Simulation summary

Formula  Symmetry  Case  Functional  Remark  Formation energy E_f [eV]
tetragonal Pt14TaV  P4/mmm, tetragonal  neutral vacant platinum site (Va_Pt) (site 2 of 5), 32-atom cell, from the pure elements  r2SCAN+D3(BJ)  doubtful: it includes the strain energy of another functional's geometry  0.97
monoclinic N6TiZr5  C2/m, monoclinic  neutral vacant zirconium site (Va_Zr) (site 3 of 3), 36-atom cell, from the pure elements  r²SCAN  doubtful  2.69
trigonal MgPdZr  P31m, trigonal  neutral vacant magnesium site (Va_Mg), 27-atom cell, from the pure elements  mBEEF  doubtful: it includes the strain energy of another functional's geometry  0.58
tetragonal Ga4La2PtZn3  P-4m2, tetragonal  neutral native gallium interstitial (Ga_i), 30-atom cell, from the pure elements  r2SCAN+D3(BJ)-ATM  -  1.47
rhombohedral Co2Fe2Pt  R3m, rhombohedral  neutral antisite iron on the platinum sublattice (Fe_Pt), 35-atom cell, from the pure elements  PET-OMat-S (machine-learned potential)  -  -0.06
monoclinic Mg4O8SiSn  C2/m, monoclinic  neutral vacant oxygen site (Va_O) (next to 3 Mg and 1 Sn), 28-atom cell, from the pure elements  GGA-PBEsol  -  4.39
tetragonal Al4Co2TaTi  P4mm, tetragonal  neutral antisite cobalt on the aluminum sublattice (Co_Al) (next to 4 Co and 4 Ta), 32-atom cell, from the pure elements  MACE-MPA-0 (machine-learned potential)  -  0.76
monoclinic Al3GaIn3N7  Cm, monoclinic  neutral antisite gallium on the aluminum sublattice (Ga_Al) (site 3 of 3), 42-atom cell, from the pure elements  r²SCAN  -  1.88